Computed values

- BaIrGa3 (space group Imma, no. 74): r2SCAN+rVV10 elongation of the equilibrium crystal shape 1.03, flatness of the Wulff construction 1.09, dominant facet family's share of the equilibrium crystal shape (ECS) area 40 %, ⟨γ⟩_Wulff 1.046 J m⁻², formation energy at a particle size of 5 nm -0.398 eV/atom, degree of sphericity of the equilibrium crystal habit 0.91
- CaYAlO4 (CALYO) (space group R3m, no. 160): DFT (r2SCAN) density 3.92 g/cm³, signed distance to the hull of all other phases (positive above) 151 meV/atom, cohesive energy E_c 6.39 eV/atom
- TaB (tantalum monoboride) (space group Cmcm, no. 63), face: (1 1 1), rich: B: DFT (r2SCAN) γ_(111) (most stable termination, B-rich limit) 3.30 J m⁻², work function of the most stable (111) termination in the B-rich limit 4.33 eV
- MgBe2Te3 (space group Cc, no. 9): G0W0@r2SCAN (with r2SCAN's spin-orbit coupling added) calculated direct bandgap E_g,dir (G0W0 with SOC) 3.65 eV, calculated G0W0+SOC direct–fundamental gap difference 0.55 eV
- Cs2ZnTe2 (space group Ibam, no. 72): r2SCAN+rVV10 shear modulus of elasticity 5 GPa, Young's modulus E 13 GPa
- Fe2Co3Si(100) (space group Cmmm, no. 65): DFT (r2SCAN) surface energy σ 2.42 J m⁻²
- K2SnSe2 (space group P2_1/c, no. 14), tin-site copper (Cu(Sn)): r2SCAN+rVV10, against HSE06's band edges acceptor ionization energy ΔE_A from the valence band edge 1.29 eV, depth of the defect's deepest level from the nearer band edge 0.42 eV
- TiNbO4(100) (space group Cmmm, no. 65): DFT (r2SCAN) adsorption energy of intact CH4 (r²SCAN) -0.18 eV
- LiAg3Cu4Al8Te16 (space group I-4): HSEsol calculated band gap 2.23 eV
- Li4Sr3Si2N6 (space group C2/m, no. 12): r2SCAN+U, at the ground state's structure estimated E_C − E_5d(Ce³⁺) 0.97 eV
- CsHgTe (space group C2/m, no. 12): DFT (r2SCAN) average volume per atom 49.5 A^3/atom
- scheelite-type erbium orthovanadate: r2SCAN+rVV10 density 6.88 g/cm³, signed distance to the hull of all other phases (positive above) 5 meV/atom